formula & space group & system & theory & remark & top optical phonon [cm-1] \\
\hline
YZr2N3 & I4/mmm, tetragonal & +1% biaxial strain in the (001) plane & HSE06 & without LO-TO splitting & 527 \\
HgZn8 & I4/mmm & - & PBEsol & without LO-TO splitting & 166 \\